First-principles data

formula, system, theory, remark, E(+2/+1) − EV in terms of the 4H-SiC valence band edge [eV], E(+2/0) − EV in terms of the 4H-SiC valence band edge [eV], E(+1/0) − EV in terms of the 4H-SiC valence band edge [eV], E(0/-1) − EV in terms of the 4H-SiC valence band edge [eV], E(0/-2) − EV in terms of the 4H-SiC valence band edge [eV]
regular C-C bond with an additional S near the polar 4H-SiC/SiO2 interface (model 4), 1.1 Å into the 4H-SiC from its (0001) silicon-face interface with SiO2 (interface 1), TASK, one site in one model; one charge is only metastable; the defect moves or rebonds away from this site; the same calculation in HSE06 missed its lab check, -0.07, -0.25, -0.42, 4.19, 3.65